DFT results

1. Ta2Ir5RuGe4 (I4/mmm), +2.4% biaxial strain in the (001) plane: DFT (r2SCAN) lattice constant a 4.209 angstrom, c lattice constant 20.28 angstrom, crystallographic density D_x 15.85 g/cm3, average nearest-neighbor distance 2.635 angstrom, distance from iridium to the closest atom in its first coordination shell 2.568 angstrom, longest Ir–neighbour distance in the first coordination sphere 3.062 angstrom
2. LaGaOSe2 (P4/nmm): DFT (r2SCAN) electron band mass 1.28 m0
3. Cu₅AgNi₂ (I4/mmm): WC near-Fermi-level density of states (DOS, window half-width ≈ 0.2 eV) 0.593 states/eV per atom
4. Hf₂Se (P6₃/mmc): HSEsol computed bandgap 0.00 eV
5. Li₂Ni₃As (R3̄m): AM05 (remark: doubtful: it includes the strain energy of another functional's geometry) E_f -0.23 eV/atom
6. Mn₂CuGe (P4/mmm), spins parallel: AM05 magnetic moment 1.25 μB per atom
7. RuNi6Pd2 (Immm): PBEsol+DMFT computed bandgap 0.00 eV
8. MgNi₅Al₂ (I4/mmm): DFT (r2SCAN) V/N 11.7 Å^3/atom
9. C19H15NO6S4 (P-1): rVV10 lowest optical-branch frequency at the BZ center (negative for an imaginary mode) 36.66 cm^-1
10. Mg₅Cd₃ (Cmmm): DFT-PBEsol near-Fermi-level density of states (DOS, window half-width ≈ 0.2 eV) 0.367 states/eV per atom
11. C₂₈H₂₀N₂O₂S₂ (P2₁/c), at 1.5 GPa: SOGGA computed direct band gap 1.263 eV
12. Na₂InBiI₆ (R3), +1% biaxial strain in the (0001) plane, other dimensions held: DFT (r2SCAN) (remark: doubtful: the result may have an error that comes from the set-up or the analysis) electron band mass 0.88 m0